| Compound | Space group | Case | Theory | Remark | Result |
|---|---|---|---|---|---|
| AsSe2 | C2 | Cl on Se's site, site 4c at 0.17 0.79 0.85 | r²SCAN+rVV10 with HSE06 band edges | - | number of unpaired electrons in the +1 charge state 0.00; number of unpaired electrons in the 0 charge state 1; number of unpaired electrons in the -1 charge state 0.00 |
| zinc-blende InAs | F-43m | Se on As's site | HSE06 | further charges may be stable | transition level ε(0/+1) measured from the VBM 0.43 eV; transition level ε(0/+1) measured down from the CBM 0.00 eV |
| 4H-SiC | P63mc | As on Si's site next to a vacancy of Si | HSE06 | As_Si–v_Si can rearrange into a lower defect; shallow levels aren't counted | most negative thermodynamically stable charge state -3 e |
| ordered Ge0.25Si0.75O2 | #154 | N on the O site, crystallographic site 6c, frac. coords. [0.06, 0.85, 0.56] | HSE06 | further charges may be stable | transition level ε(-1/0) measured from the VBM 3.59 eV; transition level ε(-1/0) measured down from the CBM 3.38 eV |